{"formula": "the gas-phase dissociative ionization e⁻ + MoCl3(PMe3) → MoCl3⁺ + PMe3 + 2 e⁻", "xc": "PBE0-D3(BJ)//ωB97X-D3(BJ)", "remark": "not checked against measurements; a ground state's spin is unsure", "thermochemical reaction threshold ΔE(0 K) [eV]": 10.54}
{"formula": "gas-phase dissociative ionization e⁻ + SnMe2I → SnMeI⁺ + CH3 + 2 e⁻", "xc": "B2GP-PLYP-D3(BJ)//ωB97X-D3(BJ)", "remark": "not checked against measurements", "thermochemical reaction threshold ΔE(0 K) [eV]": 9.52}
{"formula": "gas-phase dissociative ionization e⁻ + BMe(OH)2 → B(OH)2⁺ + CH3 + 2 e⁻", "xc": "ωB97M-V//ωB97X-D3(BJ)", "remark": "not checked against measurements", "thermochemical reaction threshold ΔE(0 K) [eV]": 11.20}
{"formula": "gas-phase dissociative electron attachment e⁻ + COF2 → FCO⁻ (much stretched) + F", "xc": "B2GP-PLYP-D3(BJ)//ωB97X-D3(BJ)", "remark": "not checked against measurements", "thermochemical reaction threshold ΔE(0 K) [eV]": 2.81}
{"formula": "gas-phase dissociative electron attachment e⁻ + ZrMeF → ZrMe + F⁻", "xc": "CCSD(T)//ωB97X-D3(BJ)", "remark": "not checked against measurements; a ground state's spin is unsure; spin-contaminated", "thermochemical reaction threshold ΔE(0 K) [eV]": 3.28}
{"formula": "gas-phase dissociative ionization e⁻ + SiMe3F → SiMe3 + F⁺ + 2 e⁻", "xc": "ωB97M-V//ωB97X-D3(BJ)", "remark": "not checked against measurements", "thermochemical reaction threshold ΔE(0 K) [eV]": 24.36}
{"formula": "gas-phase electron-impact dissociative ionization e + MoCl5(SH) → MoCl5⁺ + SH + 2e", "xc": "ωB97M-V//ωB97X-D3(BJ)", "remark": "not checked against measurements", "thermochemical reaction threshold ΔE(0 K) [eV]": 9.91}
{"formula": "gas-phase dissociative electron attachment e⁻ + GaMe2(acac) → GaMe2⁻ + acac", "case": "acac: acetylacetonato", "xc": "r²SCAN-D4//ωB97X-D3(BJ)", "remark": "not checked against measurements", "thermochemical reaction threshold ΔE(0 K) [eV]": 3.73}
{"formula": "the gas-phase ion-pair formation e⁻ + SiH3(iBu) → SiH3⁻ + iBu⁺ (rearranged) + e⁻", "xc": "CCSD(T)//ωB97X-D3(BJ)", "remark": "not checked against measurements", "thermochemical reaction threshold ΔE(0 K) [eV]": 8.82}
{"formula": "e + AsOBr2 → Br + AsOBr+ + 2e (dissociative ionization, gas phase)", "xc": "CCSD(T)//ωB97X-D3(BJ)", "remark": "not checked against measurements", "thermochemical reaction threshold ΔE(0 K) [eV]": 11.26}
{"formula": "gas-phase DEA reaction CrO2Cl + e⁻ → CrOCl⁻ + O", "xc": "CCSD(T)//ωB97X-D3(BJ)", "remark": "not checked against measurements; a large triples correction; spin-contaminated", "thermochemical reaction threshold ΔE(0 K) [eV]": 2.98}
{"formula": "dissociative (e,2e) reaction of gas-phase SnCl2(NH3) leading to neutral SnCl(NH3) and the Cl⁺ ion", "xc": "PBE0-D3(BJ)//ωB97X-D3(BJ)", "remark": "not checked against measurements", "thermochemical reaction threshold ΔE(0 K) [eV]": 17.11}
{"formula": "gas-phase dissociative attachment (e + RuF(CO)4 → CO + RuF(CO)3⁻)", "xc": "ωB97M-V//ωB97X-D3(BJ)", "remark": "not checked against measurements", "thermochemical reaction threshold ΔE(0 K) [eV]": -1.58}
{"formula": "gas-phase DEA reaction ZnI2 + e⁻ → ZnI⁻ + I", "xc": "r²SCAN-D4//ωB97X-D3(BJ)", "remark": "not checked against measurements", "thermochemical reaction threshold ΔE(0 K) [eV]": 0.96}
{"formula": "gas-phase dissociative ionization e⁻ + MoCl2(OEt) → MoCl(OEt) + Cl⁺ + 2 e⁻", "xc": "B2GP-PLYP-D3(BJ)//ωB97X-D3(BJ)", "remark": "not checked against measurements", "thermochemical reaction threshold ΔE(0 K) [eV]": 17.16}
{"formula": "gas-phase dissociative ionization e⁻ + HfCl4(NCMe) → HfCl3(NCMe) + Cl⁺ + 2 e⁻", "case": "NCMe: acetonitrile", "xc": "r²SCAN-D4//ωB97X-D3(BJ)", "remark": "not checked against measurements", "thermochemical reaction threshold ΔE(0 K) [eV]": 17.51}
{"formula": "the gas-phase dissociative ionization e⁻ + MoCl(OMe) → MoCl⁺ + OCH3 + 2 e⁻", "xc": "CCSD(T)//ωB97X-D3(BJ)", "remark": "not checked against measurements", "thermochemical reaction threshold ΔE(0 K) [eV]": 11.81}
{"formula": "gas-phase dissociative electron attachment e⁻ + AsH2(NEt2) → AsH2⁻ + NEt2", "xc": "B2GP-PLYP-D3(BJ)//ωB97X-D3(BJ)", "remark": "not checked against measurements", "thermochemical reaction threshold ΔE(0 K) [eV]": 1.10}
{"formula": "e + MoSCl2 → S + MoCl2+ + 2e (dissociative ionization, gas phase)", "xc": "ωB97M-V//ωB97X-D3(BJ)", "remark": "not checked against measurements", "thermochemical reaction threshold ΔE(0 K) [eV]": 13.10}
{"formula": "gas-phase dissociative electron attachment e⁻ + TeHMe → TeH + CH3⁻", "xc": "B2GP-PLYP-D3(BJ)//ωB97X-D3(BJ)", "remark": "not checked against measurements", "thermochemical reaction threshold ΔE(0 K) [eV]": 2.18}
{"formula": "gas-phase dissociative ionization e⁻ + n-Si4H10 → SiH3SiHSiH2SiH3 + H⁺ + 2 e⁻", "case": "parent molecule: tetrasilane", "xc": "B2GP-PLYP-D3(BJ)//ωB97X-D3(BJ)", "remark": "not checked against measurements", "thermochemical reaction threshold ΔE(0 K) [eV]": 17.13}
{"formula": "gas-phase ion-pair formation e⁻ + CoCp(CO)2 → Co(CO)2⁺ + Cp⁻ + e⁻", "xc": "PBE0-D3(BJ)//ωB97X-D3(BJ)", "remark": "not checked against measurements", "thermochemical reaction threshold ΔE(0 K) [eV]": 8.50}
{"formula": "gas-phase dissociative ionization e⁻ + SeMeBr → SeBr + CH3⁺ + 2 e⁻", "xc": "CCSD(T)//ωB97X-D3(BJ)", "remark": "not checked against measurements", "thermochemical reaction threshold ΔE(0 K) [eV]": 12.35}
{"formula": "gas-phase dissociative electron attachment e⁻ + Mo(PMe3) → Mo⁻ + PMe3", "xc": "B2GP-PLYP-D3(BJ)//ωB97X-D3(BJ)", "remark": "not checked against measurements; a ground state's spin is unsure", "thermochemical reaction threshold ΔE(0 K) [eV]": -0.03}